Relaxed structures from a DFT study of Co at the coincidence interface of Cu(111) with two sheets of 2H-MoS2

They can include metastable forms and reference structures, such as a clean host or a free molecule. Learned potentials proposed many of the starting structures, and made any amorphous part.

A periodic cell (CoCu113Mo24S48), relaxed in r2SCAN+rVV10 with the first 31 atoms held:
186
Lattice="-10.0695 4.3602 0 1.2587 -10.9005 0 0 0 24.2559" pbc="T T T"
Cu -2.632 -4.004 0.628
Cu -3.869 -6.248 0.667
Cu -1.297 -6.196 0.668
Cu -5.198 -4.065 0.668
Cu -0.071 -3.953 0.667
Cu -3.957 -1.812 0.667
Cu -1.402 -1.752 0.668
Cu 1.121 -10.512 0.813
Cu -2.593 -8.385 0.753
Cu -0.075 -8.361 0.813
Cu -6.429 -6.229 0.761
Cu -7.684 -4.04 0.813
Cu -8.876 -1.82 0.761
Cu -6.446 -1.847 0.753
Cu -7.65 0.378 0.776
Cu -5.177 0.36 0.776
Cu -2.661 0.397 0.761
Cu -6.398 2.511 0.776
Cu -8.927 2.58 0.753
S -2.632 -4.004 22.599
S -2.005 -9.454 22.706
S -7.037 -7.277 22.706
S -3.888 -6.867 22.655
S -0.783 -6.52 22.654
S -8.926 -4.731 22.714
S -5.735 -4.347 22.654
S -7.665 -1.823 22.706
S -4.483 -1.485 22.655
S -1.378 -1.145 22.654
S -9.595 0.699 22.655
S -6.408 1.083 22.722
Cu -2.609 -6.899 2.738
Cu -3.884 -4.742 2.695
Cu -1.37 -4.722 2.694
Cu -5.151 -2.579 2.739
Cu -2.645 -2.554 2.695
Cu -0.139 -2.537 2.738
Cu -1.364 -9.085 2.813
Cu -7.679 -6.906 2.814
Cu -5.136 -6.909 2.768
Cu -0.105 -6.899 2.788
Cu -6.402 -4.748 2.789
Cu -7.667 -2.565 2.814
Cu -8.936 -0.362 2.767
Cu -6.413 -0.386 2.79
Cu -3.896 -0.385 2.767
Cu -1.392 -0.368 2.788
Cu -7.678 1.82 2.79
Cu -5.136 1.813 2.79
Cu -8.926 -4.732 2.852
Cu -3.882 -7.631 4.817
Cu -1.378 -7.631 4.836
Cu -5.134 -5.455 4.816
Cu -0.13 -5.452 4.816
Cu -2.63 -5.45 4.793
Cu -6.398 -3.285 4.835
Cu -3.882 -3.292 4.791
Cu -1.387 -3.288 4.792
Cu -7.674 -1.1 4.83
Cu -5.146 -1.117 4.816
Cu -2.635 -1.121 4.815
Cu -0.124 -1.112 4.834
Cu -8.941 1.08 4.816
Cu -6.409 1.078 4.819
Cu -3.891 1.071 4.83
Cu -7.663 3.263 4.83
Cu -0.119 -9.83 4.856
Cu -7.661 -5.46 4.856
Cu -8.932 -3.276 4.856
Cu 1.143 -10.565 6.891
Cu -2.641 -8.369 6.88
Cu -0.126 -8.37 6.891
Cu -6.398 -6.188 6.88
Cu -3.883 -6.18 6.883
Cu -1.388 -6.18 6.894
Cu -7.661 -4.008 6.892
Cu -5.134 -4.012 6.895
Cu -2.635 -4.014 6.907
Cu -0.135 -4.012 6.882
Cu -3.887 -1.851 6.882
Cu -1.382 -1.853 6.894
Cu -8.939 -1.826 6.88
Cu -6.402 -1.833 6.882
Cu -7.674 0.346 6.864
Cu -5.15 0.34 6.864
Cu -2.635 0.331 6.879
Cu -8.93 2.517 6.881
Cu -6.408 2.53 6.864
Cu -1.404 -9.115 8.917
Cu -7.647 -6.943 8.916
Cu -5.131 -6.933 8.918
Cu -0.125 -6.906 8.933
Cu -8.929 -4.745 8.904
Cu -6.393 -4.747 8.933
Cu -7.666 -2.534 8.917
Cu -8.933 -0.359 8.918
Cu -3.913 -0.398 8.918
Cu -1.389 -0.4 8.933
Cu -6.413 -0.349 8.917
Cu -7.64 1.779 8.916
Cu -5.182 1.778 8.916
Cu -2.633 -6.929 8.961
Cu -3.884 -4.752 8.995
Cu -1.375 -4.73 8.994
Cu -5.159 -2.563 8.962
Cu -2.648 -2.568 8.994
Cu -0.116 -2.559 8.961
Cu -0.137 -9.813 10.907
Cu -7.679 -5.498 10.907
Cu -8.905 -3.285 10.907
Cu -7.643 -1.028 10.921
Cu -3.981 1.052 10.92
Cu -7.613 3.183 10.921
Cu -3.886 -7.735 10.951
Cu -1.332 -7.682 10.968
Cu -5.166 -5.545 10.999
Cu -2.601 -5.51 11.041
Cu -0.049 -5.445 10.999
Cu -6.462 -3.315 10.968
Cu -3.946 -3.302 11.042
Cu -1.361 -3.242 11.042
Cu -5.23 -1.076 10.952
Cu -2.694 -1.064 11
Cu -0.115 -1.057 10.967
Cu -8.861 1.118 10.951
Co -6.412 1.069 12.08
S -3.663 -8.709 13.145
S -6.186 -0.779 13.146
S -8.126 1.802 13.145
S -0.557 -8.363 13.22
S -7.44 -3.64 13.221
S -9.978 4.32 13.22
S -5.545 -6.15 13.255
S -2.439 -5.796 13.309
S -4.276 -3.293 13.31
S -1.19 -2.955 13.309
S -9.4 -1.107 13.254
S -3.03 -0.427 13.254
Mo -2.003 -9.479 14.802
Mo -7.029 -7.275 14.802
Mo -3.899 -6.916 14.839
Mo -0.759 -6.564 14.848
Mo -8.928 -4.741 14.803
Mo -5.782 -4.364 14.848
Mo -7.684 -1.829 14.803
Mo -4.515 -1.468 14.84
Mo -1.364 -1.114 14.847
Mo -9.559 0.701 14.839
Mo -6.411 1.072 14.778
Mo -2.635 -4.014 14.905
S -6.219 -0.72 16.345
S -8.059 1.803 16.344
S -4.954 2.135 16.344
S -0.536 -8.398 16.372
S -8.698 -6.544 16.372
S -5.581 -6.197 16.387
S -2.429 -5.858 16.431
S -7.481 -3.64 16.373
S -4.335 -3.271 16.431
S -1.141 -2.913 16.431
S -9.341 -1.114 16.388
S -3.051 -0.371 16.387
S -2.007 -9.442 19.549
S -7.047 -7.286 19.55
S -3.912 -6.93 19.519
S -0.73 -6.567 19.521
S -5.801 -4.372 19.521
S -2.632 -4.005 19.471
S -7.653 -1.829 19.549
S -4.525 -1.435 19.519
S -1.365 -1.077 19.521
S -9.529 0.709 19.519
S -8.926 -4.732 19.562
S -6.408 1.082 19.555
Mo -2.429 -5.817 21.042
Mo -4.303 -3.275 21.042
Mo -1.164 -2.923 21.042
Mo -3.687 -8.725 21.107
Mo -0.538 -8.362 21.113
Mo -8.716 -6.553 21.113
Mo -5.573 -6.182 21.086
Mo -7.453 -3.64 21.113
Mo -9.346 -1.103 21.086
Mo -6.192 -0.731 21.107
Mo -3.047 -0.369 21.086
Mo -8.087 1.801 21.107

A periodic cell (CoCu113Mo24S48, net moment 1.7 μB), relaxed in r2SCAN+rVV10 with the first 31 atoms held:
186
Lattice="-10.0695 4.3602 0 1.2587 -10.9005 0 0 0 24.2559" pbc="T T T"
Cu -2.632 -4.004 0.628
Cu -3.869 -6.248 0.667
Cu -1.297 -6.196 0.668
Cu -5.198 -4.065 0.668
Cu -0.071 -3.953 0.667
Cu -3.957 -1.812 0.667
Cu -1.402 -1.752 0.668
Cu 1.121 -10.512 0.813
Cu -2.593 -8.385 0.753
Cu -0.075 -8.361 0.813
Cu -6.429 -6.229 0.761
Cu -7.684 -4.04 0.813
Cu -8.876 -1.82 0.761
Cu -6.446 -1.847 0.753
Cu -7.65 0.378 0.776
Cu -5.177 0.36 0.776
Cu -2.661 0.397 0.761
Cu -6.398 2.511 0.776
Cu -8.927 2.58 0.753
S -2.632 -4.004 22.599
S -2.005 -9.454 22.706
S -7.037 -7.277 22.706
S -3.888 -6.867 22.655
S -0.783 -6.52 22.654
S -8.926 -4.731 22.714
S -5.735 -4.347 22.654
S -7.665 -1.823 22.706
S -4.483 -1.485 22.655
S -1.378 -1.145 22.654
S -9.595 0.699 22.655
S -6.408 1.083 22.722
Cu -2.607 -6.901 2.738
Cu -3.882 -4.745 2.696
Cu -1.369 -4.723 2.696
Cu -5.15 -2.583 2.736
Cu -2.646 -2.556 2.696
Cu -0.141 -2.539 2.736
Cu -1.363 -9.085 2.812
Cu -7.68 -6.908 2.81
Cu -5.135 -6.912 2.768
Cu -0.102 -6.899 2.788
Cu -6.4 -4.754 2.787
Cu -7.666 -2.568 2.809
Cu -8.936 -0.364 2.766
Cu -6.412 -0.389 2.786
Cu -3.896 -0.387 2.765
Cu -1.395 -0.37 2.786
Cu -7.68 1.818 2.785
Cu -5.135 1.812 2.787
Cu -8.925 -4.734 2.853
Cu -3.879 -7.633 4.813
Cu -1.373 -7.63 4.833
Cu -5.131 -5.464 4.821
Cu -2.629 -5.455 4.799
Cu -0.129 -5.454 4.821
Cu -6.397 -3.296 4.825
Cu -3.882 -3.298 4.795
Cu -1.389 -3.291 4.795
Cu -7.675 -1.108 4.82
Cu -5.145 -1.124 4.807
Cu -2.639 -1.123 4.816
Cu -0.13 -1.114 4.826
Cu -8.945 1.077 4.807
Cu -6.41 1.075 4.807
Cu -3.889 1.069 4.822
Cu -7.666 3.259 4.822
Cu -0.121 -9.833 4.856
Cu -7.658 -5.469 4.856
Cu -8.928 -3.279 4.856
Cu -7.678 0.339 6.841
Cu -5.149 0.334 6.842
Cu -6.406 2.527 6.847
Cu 1.137 -10.57 6.885
Cu -2.629 -8.366 6.869
Cu -0.119 -8.37 6.889
Cu -6.395 -6.203 6.885
Cu -3.878 -6.19 6.898
Cu -1.382 -6.182 6.905
Cu -7.658 -4.023 6.886
Cu -5.135 -4.024 6.894
Cu -2.635 -4.022 6.915
Cu -0.134 -4.013 6.887
Cu -6.402 -1.851 6.86
Cu -3.892 -1.86 6.885
Cu -1.389 -1.854 6.891
Cu -8.935 -1.829 6.884
Cu -2.643 0.33 6.88
Cu -8.94 2.517 6.861
Cu -1.383 -9.11 8.905
Cu -7.664 -6.944 8.904
Cu -5.12 -6.946 8.931
Cu -0.12 -6.909 8.946
Cu -8.925 -4.754 8.904
Cu -6.388 -4.768 8.938
Cu -7.665 -2.568 8.903
Cu -8.937 -0.364 8.918
Cu -6.416 -0.397 8.859
Cu -3.917 -0.415 8.916
Cu -1.398 -0.406 8.933
Cu -7.671 1.789 8.861
Cu -5.146 1.785 8.867
Cu -2.62 -6.925 8.985
Cu -3.883 -4.76 9.009
Cu -1.375 -4.735 9.011
Cu -5.162 -2.587 8.959
Cu -2.651 -2.579 8.999
Cu -0.128 -2.56 8.957
Cu -6.416 1.051 10.841
Cu -0.12 -9.834 10.906
Cu -7.673 -5.498 10.911
Cu -8.912 -3.303 10.914
Cu -7.674 -1.101 10.891
Cu -3.912 1.036 10.892
Cu -7.647 3.222 10.899
Cu -3.855 -7.745 10.987
Cu -1.323 -7.7 10.995
Cu -5.142 -5.558 11.026
Cu -0.063 -5.447 11.025
Cu -6.46 -3.335 10.978
Cu -5.23 -1.116 10.965
Cu -2.691 -1.079 11.013
Cu -0.116 -1.061 10.971
Cu -8.892 1.12 10.962
Co -2.585 -5.515 11.085
Cu -3.945 -3.308 11.057
Cu -1.368 -3.238 11.058
S -0.562 -8.339 13.247
S -8.721 -6.564 13.243
S -7.438 -3.62 13.245
S -6.176 -0.741 13.249
S -8.114 1.807 13.248
S -3.686 -8.686 13.253
S -5.552 -6.136 13.285
S -2.445 -5.775 13.291
S -4.282 -3.273 13.331
S -1.188 -2.931 13.33
S -9.391 -1.088 13.281
S -3.036 -0.401 13.28
Mo -2.006 -9.45 14.836
Mo -7.039 -7.259 14.839
Mo -8.931 -4.721 14.827
Mo -7.676 -1.813 14.836
Mo -6.411 1.093 14.821
Mo -3.898 -6.893 14.868
Mo -0.758 -6.542 14.868
Mo -5.783 -4.347 14.877
Mo -2.637 -3.992 14.918
Mo -4.517 -1.454 14.875
Mo -1.368 -1.093 14.876
Mo -9.563 0.724 14.871
S -3.687 -8.733 16.395
S -0.536 -8.374 16.397
S -8.704 -6.521 16.4
S -5.585 -6.174 16.419
S -2.428 -5.831 16.442
S -7.485 -3.623 16.4
S -9.344 -1.097 16.416
S -6.216 -0.713 16.396
S -3.05 -0.349 16.42
S -8.074 1.826 16.396
S -4.331 -3.256 16.456
S -1.147 -2.896 16.454
S -2.007 -9.441 19.55
S -3.912 -6.929 19.52
S -0.73 -6.566 19.522
S -5.801 -4.371 19.522
S -2.632 -4.005 19.473
S -7.653 -1.828 19.55
S -4.525 -1.434 19.52
S -1.365 -1.077 19.522
S -9.529 0.709 19.52
S -7.048 -7.285 19.55
S -8.926 -4.732 19.564
S -6.408 1.082 19.556
Mo -2.429 -5.817 21.043
Mo -4.303 -3.274 21.042
Mo -1.164 -2.923 21.042
Mo -3.687 -8.724 21.108
Mo -0.539 -8.362 21.113
Mo -8.716 -6.553 21.114
Mo -5.573 -6.182 21.086
Mo -7.453 -3.638 21.114
Mo -9.345 -1.103 21.086
Mo -6.191 -0.732 21.108
Mo -3.048 -0.369 21.087
Mo -8.087 1.801 21.108

A periodic cell (CoCu113Mo24S48, net moment 1.8 μB), relaxed in r2SCAN+rVV10 with the first 31 atoms held:
186
Lattice="-10.0695 4.3602 0 1.2587 -10.9005 0 0 0 24.2559" pbc="T T T"
Cu -2.632 -4.004 0.628
Cu -3.869 -6.248 0.667
Cu -1.297 -6.196 0.668
Cu -5.198 -4.065 0.668
Cu -0.071 -3.953 0.667
Cu -3.957 -1.812 0.667
Cu -1.402 -1.752 0.668
Cu 1.121 -10.512 0.813
Cu -2.593 -8.385 0.753
Cu -0.075 -8.361 0.813
Cu -6.429 -6.229 0.761
Cu -7.684 -4.04 0.813
Cu -8.876 -1.82 0.761
Cu -6.446 -1.847 0.753
Cu -7.65 0.378 0.776
Cu -5.177 0.36 0.776
Cu -2.661 0.397 0.761
Cu -6.398 2.511 0.776
Cu -8.927 2.58 0.753
S -2.632 -4.004 22.599
S -2.005 -9.454 22.706
S -7.037 -7.277 22.706
S -3.888 -6.867 22.655
S -0.783 -6.52 22.654
S -8.926 -4.731 22.714
S -5.735 -4.347 22.654
S -7.665 -1.823 22.706
S -4.483 -1.485 22.655
S -1.378 -1.145 22.654
S -9.595 0.699 22.655
S -6.408 1.083 22.722
Cu -2.602 -6.898 2.737
Cu -3.876 -4.743 2.695
Cu -1.363 -4.72 2.697
Cu -5.145 -2.58 2.734
Cu -2.638 -2.553 2.696
Cu -0.134 -2.535 2.738
Cu -1.357 -9.082 2.811
Cu -7.674 -6.904 2.811
Cu -5.131 -6.909 2.765
Cu -0.096 -6.894 2.789
Cu -6.395 -4.75 2.786
Cu -7.66 -2.564 2.812
Cu -8.93 -0.36 2.768
Cu -6.407 -0.387 2.786
Cu -3.89 -0.384 2.765
Cu -1.388 -0.366 2.786
Cu -7.674 1.82 2.787
Cu -5.131 1.814 2.785
Cu -8.92 -4.729 2.855
Cu -3.87 -7.628 4.808
Cu -1.361 -7.623 4.831
Cu -5.121 -5.457 4.815
Cu -2.616 -5.449 4.796
Cu -0.116 -5.446 4.824
Cu -6.385 -3.29 4.826
Cu -3.871 -3.291 4.788
Cu -1.374 -3.284 4.797
Cu -7.664 -1.1 4.825
Cu -5.134 -1.12 4.806
Cu -2.626 -1.118 4.816
Cu -0.118 -1.105 4.829
Cu -8.934 1.084 4.813
Cu -6.401 1.079 4.808
Cu -3.878 1.075 4.819
Cu -7.655 3.265 4.821
Cu -0.11 -9.824 4.855
Cu -7.648 -5.461 4.856
Cu -8.918 -3.269 4.86
Cu -5.133 0.341 6.838
Cu -6.391 2.534 6.844
Cu 1.152 -10.556 6.887
Cu -2.612 -8.357 6.861
Cu -0.103 -8.356 6.891
Cu -6.379 -6.193 6.879
Cu -3.859 -6.181 6.886
Cu -1.362 -6.172 6.905
Cu -7.642 -4.01 6.888
Cu -5.116 -4.015 6.888
Cu -2.617 -4.01 6.905
Cu -0.115 -4.003 6.901
Cu -8.918 -1.815 6.895
Cu -6.387 -1.842 6.861
Cu -3.872 -1.85 6.879
Cu -1.369 -1.845 6.896
Cu -7.665 0.35 6.852
Cu -2.624 0.34 6.876
Cu -8.925 2.528 6.866
Cu -1.358 -9.1 8.901
Cu -7.646 -6.925 8.904
Cu -5.098 -6.933 8.916
Cu -6.365 -4.751 8.928
Cu -8.908 -4.734 8.907
Cu -5.133 -2.573 8.947
Cu -7.644 -2.549 8.912
Cu -6.393 -0.381 8.86
Cu -3.891 -0.399 8.906
Cu -1.375 -0.395 8.935
Cu -7.651 1.804 8.871
Cu -5.122 1.797 8.858
Cu -2.592 -6.923 8.966
Cu -0.095 -6.889 8.964
Cu -3.858 -4.753 8.994
Cu -1.355 -4.721 9.009
Cu -2.629 -2.567 8.996
Cu -0.102 -2.547 8.972
Cu -8.918 -0.351 8.952
Cu -6.373 1.081 10.842
Cu -0.096 -9.819 10.91
Cu -7.649 -5.476 10.902
Cu -8.873 -3.288 10.935
Cu -7.619 -1.067 10.915
Cu -5.188 -1.108 10.946
Cu -3.886 1.051 10.885
Cu -7.618 3.257 10.894
Cu -3.831 -7.716 10.968
Cu -1.297 -7.696 10.993
Cu -5.129 -5.532 11.008
Cu -6.425 -3.314 10.96
Cu -3.914 -3.31 11.049
Cu -2.668 -1.073 11.01
Cu -0.096 -1.042 10.983
Cu -8.852 1.158 10.995
Cu -2.56 -5.514 11.056
Co 0.003 -5.443 11.069
Cu -1.338 -3.24 11.057
S -3.736 -8.715 13.249
S -7.501 -3.652 13.233
S -6.239 -0.769 13.24
S -10.034 4.299 13.247
S -0.617 -8.369 13.252
S -5.601 -6.172 13.273
S -2.488 -5.806 13.333
S 0.605 -5.479 13.263
S -4.328 -3.303 13.321
S -1.238 -2.963 13.334
S -3.083 -0.428 13.277
S -8.174 1.77 13.256
Mo -8.983 -4.754 14.827
Mo -7.731 -1.846 14.826
Mo -6.465 1.062 14.819
Mo -3.317 1.421 14.838
Mo -8.349 3.608 14.837
Mo -3.949 -6.921 14.874
Mo -0.815 -6.576 14.88
Mo -5.837 -4.378 14.865
Mo -2.688 -4.023 14.926
Mo -4.572 -1.483 14.863
Mo -1.421 -1.125 14.879
Mo -9.619 0.695 14.876
S -0.585 -8.411 16.403
S -8.753 -6.554 16.401
S -5.639 -6.201 16.415
S -7.534 -3.654 16.391
S -4.391 -3.283 16.448
S -9.391 -1.131 16.412
S -6.27 -0.746 16.387
S -3.107 -0.382 16.416
S -8.123 1.795 16.397
S -5 2.137 16.395
S -2.483 -5.86 16.46
S -1.202 -2.925 16.461
S -3.913 -6.931 19.52
S -0.732 -6.567 19.522
S -5.802 -4.372 19.522
S -2.634 -4.006 19.473
S -7.654 -1.83 19.55
S -4.527 -1.435 19.52
S -1.367 -1.078 19.522
S -9.53 0.708 19.52
S -2.008 -9.442 19.55
S -7.049 -7.286 19.551
S -8.927 -4.732 19.563
S -6.41 1.081 19.556
Mo -2.43 -5.818 21.042
Mo -4.304 -3.274 21.042
Mo -1.164 -2.924 21.042
Mo -3.688 -8.725 21.108
Mo -0.54 -8.363 21.113
Mo -8.717 -6.554 21.114
Mo -5.574 -6.183 21.087
Mo -7.453 -3.639 21.114
Mo -9.346 -1.103 21.086
Mo -6.192 -0.732 21.108
Mo -3.049 -0.369 21.086
Mo -8.088 1.801 21.108

A periodic cell (CoCu113Mo24S48, net moment 2 μB), relaxed in r2SCAN+rVV10 with the first 31 atoms held:
186
Lattice="-10.0695 4.3602 0 1.2587 -10.9005 0 0 0 24.2559" pbc="T T T"
Cu -2.632 -4.004 0.628
Cu -3.869 -6.248 0.667
Cu -1.297 -6.196 0.668
Cu -5.198 -4.065 0.668
Cu -0.071 -3.953 0.667
Cu -3.957 -1.812 0.667
Cu -1.402 -1.752 0.668
Cu 1.121 -10.512 0.813
Cu -2.593 -8.385 0.753
Cu -0.075 -8.361 0.813
Cu -6.429 -6.229 0.761
Cu -7.684 -4.04 0.813
Cu -8.876 -1.82 0.761
Cu -6.446 -1.847 0.753
Cu -7.65 0.378 0.776
Cu -5.177 0.36 0.776
Cu -2.661 0.397 0.761
Cu -6.398 2.511 0.776
Cu -8.927 2.58 0.753
S -2.632 -4.004 22.599
S -2.005 -9.454 22.706
S -7.037 -7.277 22.706
S -3.888 -6.867 22.655
S -0.783 -6.52 22.654
S -8.926 -4.731 22.714
S -5.735 -4.347 22.654
S -7.665 -1.823 22.706
S -4.483 -1.485 22.655
S -1.378 -1.145 22.654
S -9.595 0.699 22.655
S -6.408 1.083 22.722
Cu -2.609 -6.9 2.737
Cu -3.884 -4.744 2.696
Cu -1.37 -4.722 2.695
Cu -5.152 -2.582 2.737
Cu -2.647 -2.555 2.696
Cu -0.141 -2.538 2.735
Cu -1.365 -9.085 2.811
Cu -7.681 -6.907 2.81
Cu -5.137 -6.911 2.767
Cu -0.104 -6.898 2.787
Cu -6.402 -4.753 2.787
Cu -7.667 -2.567 2.81
Cu -8.937 -0.363 2.765
Cu -6.413 -0.388 2.786
Cu -3.898 -0.387 2.765
Cu -1.397 -0.37 2.786
Cu -7.68 1.819 2.785
Cu -5.137 1.812 2.785
Cu -8.927 -4.734 2.853
Cu -3.882 -7.632 4.81
Cu -1.376 -7.629 4.83
Cu -5.136 -5.462 4.819
Cu -2.632 -5.452 4.794
Cu -0.131 -5.453 4.818
Cu -6.4 -3.295 4.828
Cu -3.886 -3.296 4.794
Cu -1.39 -3.289 4.793
Cu -7.676 -1.106 4.819
Cu -5.148 -1.124 4.809
Cu -2.643 -1.124 4.818
Cu -0.133 -1.112 4.826
Cu -8.948 1.078 4.807
Cu -6.412 1.076 4.807
Cu -3.892 1.07 4.821
Cu -7.668 3.261 4.822
Cu -0.125 -9.832 4.855
Cu -7.662 -5.468 4.856
Cu -8.932 -3.278 4.855
Cu -7.68 0.342 6.841
Cu -5.151 0.334 6.843
Cu -6.41 2.528 6.845
Cu 1.131 -10.567 6.885
Cu -2.634 -8.366 6.863
Cu -0.125 -8.368 6.886
Cu -6.399 -6.2 6.885
Cu -3.883 -6.188 6.892
Cu -1.387 -6.178 6.898
Cu -7.664 -4.021 6.886
Cu -5.139 -4.023 6.899
Cu -2.639 -4.019 6.912
Cu -0.137 -4.011 6.885
Cu -3.897 -1.86 6.891
Cu -1.393 -1.852 6.892
Cu -8.938 -1.827 6.88
Cu -6.406 -1.849 6.862
Cu -2.647 0.33 6.881
Cu -8.945 2.52 6.86
Cu -1.389 -9.108 8.904
Cu -7.674 -6.94 8.903
Cu -5.131 -6.943 8.928
Cu -0.123 -6.904 8.937
Cu -8.934 -4.75 8.904
Cu -6.399 -4.764 8.943
Cu -7.671 -2.565 8.902
Cu -8.94 -0.361 8.915
Cu -6.42 -0.394 8.862
Cu -3.922 -0.409 8.922
Cu -1.403 -0.402 8.935
Cu -7.678 1.792 8.86
Cu -5.154 1.788 8.864
Cu -2.624 -6.929 8.966
Co -3.889 -4.76 9.016
Cu -1.378 -4.733 9.005
Cu -5.167 -2.582 8.969
Cu -2.657 -2.573 9.005
Cu -0.132 -2.557 8.956
Cu -6.42 1.059 10.842
Cu -0.132 -9.824 10.91
Cu -7.69 -5.499 10.917
Cu -8.921 -3.299 10.91
Cu -7.68 -1.096 10.891
Cu -3.92 1.052 10.896
Cu -7.66 3.221 10.899
Cu -3.865 -7.727 10.973
Cu -1.329 -7.683 10.981
Cu -5.166 -5.553 11.033
Cu -0.06 -5.445 11.019
Cu -6.472 -3.332 10.983
Cu -5.237 -1.111 10.976
Cu -2.7 -1.074 11.019
Cu -0.128 -1.061 10.972
Cu -8.898 1.122 10.96
Cu -2.603 -5.509 11.068
Cu -3.954 -3.311 11.071
Cu -1.373 -3.243 11.056
S -0.547 -8.338 13.249
S -8.706 -6.562 13.246
S -3.671 -8.684 13.255
S -5.535 -6.135 13.293
S -2.426 -5.781 13.341
S -7.418 -3.62 13.251
S -4.265 -3.272 13.343
S -1.176 -2.935 13.333
S -9.378 -1.088 13.284
S -6.159 -0.742 13.255
S -3.022 -0.401 13.285
S -8.1 1.807 13.25
Mo -1.991 -9.448 14.842
Mo -7.025 -7.26 14.842
Mo -8.914 -4.72 14.832
Mo -7.66 -1.814 14.842
Mo -6.397 1.093 14.825
Mo -3.882 -6.894 14.884
Mo -0.742 -6.543 14.883
Mo -5.768 -4.346 14.887
Mo -2.62 -3.995 14.935
Mo -4.501 -1.452 14.882
Mo -1.354 -1.093 14.88
Mo -9.55 0.724 14.875
S -3.673 -8.737 16.403
S -0.519 -8.378 16.405
S -8.689 -6.521 16.403
S -5.573 -6.177 16.429
S -7.47 -3.622 16.407
S -9.326 -1.096 16.423
S -6.202 -0.712 16.402
S -3.033 -0.348 16.425
S -8.06 1.825 16.399
S -2.411 -5.834 16.466
S -4.317 -3.254 16.467
S -1.13 -2.893 16.461
S -3.911 -6.93 19.52
S -0.73 -6.566 19.522
S -5.801 -4.372 19.523
S -2.632 -4.005 19.474
S -4.525 -1.434 19.52
S -1.365 -1.077 19.523
S -9.529 0.709 19.52
S -2.006 -9.441 19.55
S -7.047 -7.285 19.55
S -8.925 -4.732 19.564
S -7.652 -1.829 19.55
S -6.408 1.082 19.557
Mo -2.429 -5.817 21.043
Mo -4.302 -3.273 21.043
Mo -1.163 -2.923 21.043
Mo -3.686 -8.724 21.108
Mo -0.539 -8.362 21.114
Mo -8.715 -6.553 21.114
Mo -5.573 -6.183 21.087
Mo -7.452 -3.639 21.114
Mo -9.345 -1.103 21.086
Mo -6.191 -0.732 21.108
Mo -3.048 -0.369 21.086
Mo -8.087 1.801 21.108
